DFT results

## ZrBi2CaS6 (R-3m)
r²SCAN results
computed E_g: 1.42 eV

## MnCoSe3 (P-3)
r2SCAN+rVV10 results
maximum local magnetic moment: 4.01 Bohr magnetons
μ_0M_s: 0.49 T
abs(P(E_F)): 81 %
E(lowest non-FM order) − E(FM): 6 meV per magnetic atom

## InCrO2 (R-3m)
r2SCAN+U results
theoretical density: 6.53 g/cm³
total DOS at the Fermi energy: 0.014 per eV per atom

## Nb2MgN4 (P4_12_12)
r²SCAN results
cell volume per atom: 12.3 Å3/atom

## CoCeB4 (Cmmm), (131) face
r²SCAN results
γ_surf: 1.99 J/m²

## tetragonal bismuth cobaltite (P4mm)
r²SCAN results
cell volume per atom: 13.1 Å3/atom

## Ba2MgN6H12 (R-3), (0001) face
r²SCAN results
ionisation energy: 4.53 eV

## InPdMgSb3 (R3m)
r2SCAN+rVV10 results
theoretical density: 6.32 g/cm³
signed distance to the hull of all other phases (positive above): 77 meV per atom
cohesion energy: 3.20 eV per atom
total DOS at the Fermi energy: 0.28 per eV per atom

## LaNdAcMnPO3Te (P4/nmm)
HSE06 results
cell volume per atom: 20.9 Å3/atom

## Cu11Ni2Co4 (R-3m)
r²SCAN results
formation energy: 0.04 eV per atom

## RuBa3O5 (Pnma)
r²SCAN results
cell volume per atom: 17.8 Å3/atom

## magnesium tetraborate (MgB4O7) (Pmn2_1)
r2SCAN+rVV10 results
formation energy: -2.61 eV per atom